DFT results

Formula	Symmetry	System	Functional	Remark	Result
baddeleyite (ZrO2)	-	Ru-on-Zr substitution, overall spin moment 2 μB when the defect charge is 0, 1 μB when it is -1	HSE06 + one-dimensional multiphonon theory	such values missed their lab check badly, and real capture can be far faster	electron capture cross-section σ_n at 300 K via direct multiphonon emission, defect charge q = 0 before capture 3.5e-21 cm²; electron capture cross-section σ_n at 150 K via direct multiphonon emission, defect charge q = 0 before capture 1.2e-21 cm²; electron capture cross-section σ_n at 450 K via direct multiphonon emission, defect charge q = 0 before capture 1.8e-20 cm²; electron trapping coefficient at 300 K via direct multiphonon emission, trap charge state 0 prior to capture 2.3e-14 cm³/s; E_σ for electron capture near 300 K, initial charge state q = 0 0.08 eV
ZnGaInO4	No. 10	vacancy-N pair (V_{O}–N_{O}), ordered-cation model, one O site coordinated by 2 Ga and 2 Zn at 2.03 Å on average, another O site by 3 In and 1 Zn at 2.12 Å on average, total magnetization 1 μB (q = +2) and 0 μB (q = +1), q = +1 in a metastable geometry	HSE06 + one-dimensional multiphonon theory	the pair isn't bound at some charges; such values missed their lab check badly, and real capture can be far faster	electron capture cross-section σ_n at 300 K via direct multiphonon emission, defect charge q = +2 before capture 3.3e-14 cm²; electron capture cross-section σ_n at 150 K via direct multiphonon emission, defect charge q = +2 before capture 3.6e-14 cm²; electron capture cross-section σ_n at 450 K via direct multiphonon emission, defect charge q = +2 before capture 3.2e-14 cm²; electron trapping coefficient at 300 K via direct multiphonon emission, trap charge state +2 prior to capture 7.7e-07 cm³/s; E_σ for electron capture near 300 K, initial charge state q = +2 0.00 eV; direct NMP hole capture cross section, 300 K, charge state +1 1.7e-19 cm²
4H-SiC	No. 186	N-H pair (N_{i}–H_{i}), overall spin moment 1 μB when the defect charge is +1, 0 μB when it is 0	HSE06 + one-dimensional multiphonon theory	other routes probably dominate; such values missed their lab check badly, and real capture can be far faster	electron capture cross-section σ_n at 300 K via direct multiphonon emission, defect charge q = +1 before capture 1.6e-24 cm²; electron capture cross-section σ_n at 150 K via direct multiphonon emission, defect charge q = +1 before capture 1.8e-24 cm²; electron capture cross-section σ_n at 450 K via direct multiphonon emission, defect charge q = +1 before capture 3.6e-24 cm²; electron trapping coefficient at 300 K via direct multiphonon emission, trap charge state +1 prior to capture 3.1e-17 cm³/s; E_σ for electron capture near 300 K, initial charge state q = +1 0.03 eV
α-quartz SiO2	P3221	S on O's site next to a vacancy of O, net spin 0 μB at charge 0 and 1 μB at charge -1	HSE06 + one-dimensional multiphonon theory	the same atoms are lower as another defect; from an extrapolated curve; other routes probably dominate; such values missed their lab check badly, and real capture can be far faster	electron capture cross-section σ_n at 300 K via direct multiphonon emission, defect charge q = 0 before capture 1.6e-21 cm²; electron capture cross-section σ_n at 150 K via direct multiphonon emission, defect charge q = 0 before capture 1.8e-24 cm²; electron capture cross-section σ_n at 450 K via direct multiphonon emission, defect charge q = 0 before capture 2.5e-20 cm²; electron trapping coefficient at 300 K via direct multiphonon emission, trap charge state 0 prior to capture 2.7e-14 cm³/s; E_σ for electron capture near 300 K, initial charge state q = 0 0.20 eV
α-Al2O3	No. 167	Sb-on-Al substitution, net magnetization 1 μB (q = -3), 0 μB (q = -4), metastable geometry for q = -4	DD-r2SCAN + one-dimensional multiphonon theory with HSE06 coupling	one charge is never the lowest (negative U); an unsure charge correction; the repulsion is overstated; depends on where the coupling is taken; such values missed their lab check badly, and real capture can be far faster	electron capture cross-section σ_n at 300 K via direct multiphonon emission, defect charge q = -3 before capture 2.2e-23 cm²
monoclinic HfO2	P21/c	interstitial Co, net spin 1 μB at charge -2 and 0 μB at charge -3	DD-r2SCAN + one-dimensional multiphonon theory with HSE06 coupling	one charge is never the lowest (negative U); may be a broken-symmetry spin state; other routes probably dominate; such values missed their lab check badly, and real capture can be far faster	electron capture cross-section σ_n at 300 K via direct multiphonon emission, defect charge q = -2 before capture 9e-21 cm²
wurtzite GaN	-	vacancy-Si pair (V_{N}–Si_{Ga}), net magnetization 1 μB (q = +3), 0 μB (q = +2), metastable geometry for q = +2	HISS + one-dimensional multiphonon theory with HSE06 coupling	one charge is never the lowest (negative U); the pair isn't bound at some charges; from an extrapolated curve; other routes probably dominate; such values missed their lab check badly, and real capture can be far faster	electron capture cross-section σ_n at 300 K via direct multiphonon emission, defect charge q = +3 before capture 1.1e-23 cm²
diamond cubic Si	Fd-3m	Sb on Si's site next to interstitial Cl, net spin 0 μB at charge +2 and 1 μB at charge +1	r2SCAN + one-dimensional multiphonon theory with HSE06 coupling	one charge is never the lowest (negative U); the pair isn't bound at some charges; such values missed their lab check badly, and real capture can be far faster	direct NMP hole capture cross section, 300 K, charge state +1 1e-17 cm²
wurtzite AlN	P63mc	Si on N's site, net spin 3 μB at charge +2 and 2 μB at charge +1	HSE06 + one-dimensional multiphonon theory	the spin is unsure; such values missed their lab check badly, and real capture can be far faster	direct NMP hole capture cross section, 300 K, charge state +1 2.4e-22 cm²; direct NMP hole capture cross section, 150 K, charge state +1 1.6e-23 cm²; direct NMP hole capture cross section, 450 K, charge state +1 1.3e-21 cm²; direct multiphonon rate coefficient for hole capture at T = 300 K into the defect with initial charge q = +1 2.2e-15 cm³/s; E_a(σ_p) near 300 K, q = +1 before capture 0.10 eV
beta-Ga2O3	-	N interstitial defect, net magnetization 1 μB (q = +2), 2 μB (q = +1), metastable geometry for q = +2	DD-r2SCAN + one-dimensional multiphonon theory with HSE06 coupling	the host also self-traps holes; from an extrapolated curve; other routes probably dominate; the repulsion is overstated; such values missed their lab check badly, and real capture can be far faster	direct NMP hole capture cross section, 300 K, charge state +1 1.4e-20 cm²
beta-Si3N4	-	H-P pair (H_{i}–P_{Si}), net magnetization 0 μB (q = +2), 1 μB (q = +1), metastable geometry for q = +2	r2SCAN + one-dimensional multiphonon theory with HSE06 coupling	a lower electronic state was found; it has rearranged away from the named sites; one charge is never the lowest (negative U); the pair isn't bound at some charges; the carrier changes its orbital on the way; one vibration describes it poorly; from an extrapolated curve; near or past the s-wave limit, so it only shows fast capture; such values missed their lab check badly, and real capture can be far faster	electron capture cross-section σ_n at 300 K via direct multiphonon emission, defect charge q = +2 before capture 3.9e-13 cm²
wurtzite ZnO	No. 186	N interstitial defect, overall spin moment 2 μB when the defect charge is +1, 1 μB when it is 0	r2SCAN + one-dimensional multiphonon theory with HSE06 coupling	from an extrapolated curve; other routes probably dominate; such values missed their lab check badly, and real capture can be far faster	electron capture cross-section σ_n at 300 K via direct multiphonon emission, defect charge q = +1 before capture 5.8e-20 cm²
c-In2O3	-	Cu-on-In substitution, at the In site with 6 O neighbors (average distance 2.18 Å), spin moment 3 μB in the +1 charge state and 2 μB in the 0 charge state	HSE06 + one-dimensional multiphonon theory	the spin is unsure; the host also self-traps holes; from an extrapolated curve; such values missed their lab check badly, and real capture can be far faster	direct NMP hole capture cross section, 300 K, charge state 0 3.6e-16 cm²; direct NMP hole capture cross section, 150 K, charge state 0 2.3e-16 cm²; direct NMP hole capture cross section, 450 K, charge state 0 4.5e-16 cm²; direct multiphonon rate coefficient for hole capture at T = 300 K into the defect with initial charge q = 0 1.9e-09 cm³/s; E_a(σ_p) near 300 K, q = 0 before capture 0.02 eV
zinc-blende Si0.5Ge0.5	-	vacancy-C pair (V_{Si}–C_{Si}), ordered-alloy cell, N↑ − N↓ equivalent to 1 μB with defect charge -1 and 0 μB with defect charge -2	r2SCAN + one-dimensional multiphonon theory with HSE06 coupling	the spin is unsure; the same atoms are lower as another defect; from an extrapolated curve; other routes probably dominate; such values missed their lab check badly, and real capture can be far faster	direct NMP hole capture cross section, 300 K, charge state -2 6.3e-21 cm²
rutile SnO2	No. 136	W-on-Sn substitution, overall spin moment 0 μB when the defect charge is +2, 1 μB when it is +1	HISS + one-dimensional multiphonon theory with HSE06 coupling	such values missed their lab check badly, and real capture can be far faster	electron capture cross-section σ_n at 300 K via direct multiphonon emission, defect charge q = +2 before capture 1.2e-14 cm²